NaLiNb2O6 [R3, rhombohedral], under biaxial strain of +1.5% in the (0001) plane | DFT (PBE) | out-of-plane strain ε_⊥ for the (0001) orientation -0.707 %
Bi2Sb2SeTe5 [R3m], -1.5% biaxial strain in the (0001) plane | PBE+D3(BJ) | out-of-plane strain ε_⊥ for the (0001) orientation 1.644 %
Zr2Nb6C3N5 [P3m1, trigonal], under biaxial strain of +3% in the (0001) plane | DFT (PBE) | out-of-plane strain ε_⊥ for the (0001) orientation -2.329 %
ZrSiC2 [P63mc, hexagonal], under biaxial strain of -2% in the (0001) plane | DFT (PBEsol) | out-of-plane strain ε_⊥ for the (0001) orientation 1.051 %